Calculated properties

| formula | case | method | remark | stretched N–N distance of the dissociating bond in the transition state [Å] | TS imaginary mode frequency with a frozen slab (absolute value) [cm⁻¹] | net adsorbate charge at the transition state from Bader analysis [e] | ZPE correction to the forward barrier [eV] |
|---|---|---|---|---|---|---|---|
| the reaction N2H4* → 2 NH2* on Ru(10-15) precovered with 8.9 O per nm² | 1.35 nm² cell | rev-vdW-DF2 | the layer rearranges into a higher form than its reference, and a lower one may exist; the search may have missed a lower arrangement of the layer | 2.17 | 250 | -0.06 | -0.15 |